Simulation summary

strontium niobium nitride Sr₂NbN₃ (C2/c), under biaxial strain of +2% in the (001) plane, other dimensions fixed by HSE => mean distance to the nearest neighbour 2.154 Å, shortest distance from Sr to its first shell of neighbours 2.615 Å, longest distance from Sr to its first shell of neighbours 2.848 Å
IrPt4Ag3 (P3m1), +1.5% biaxial strain in the (0001) plane, other dimensions held by GGA-PBEsol => mean distance to the nearest neighbour 2.778 Å, shortest distance from Ag to its first shell of neighbours 2.797 Å, longest distance from Ag to its first shell of neighbours 2.923 Å
Sr3HfZrO7 (I4mm), on the lattice of Sr3HfTiO7 by r²SCAN => mean distance to the nearest neighbour 2.144 Å, mean distance from the Zr site to its 6 nearest neighbours 2.030 Å
intermetallic Cu₂In₃Bi₂ (C2/m), in the unit cell of Cu₂In₃Sn₂ by r²SCAN => mean distance to the nearest neighbour 2.739 Å, mean distance from the Bi site to its 10 nearest neighbours 3.179 Å